Computed values

crystal & case & method & remark & net unpaired spin inside the atomic Voronoi polyhedron [electrons] \\
\hline
ferroelectric orthorhombic hafnium dioxide & tantalum on the hafnium site next to yttrium on the hafnium site, charge -1, spin 1/2, about C1 symmetry, nucleus: Hf with 7 O at 1.99 to 2.25 Å, 3.93 Å from the atom with the most spin & r2SCAN on HSE06 geometries & the electron may be partly the host's own & 0.007 \\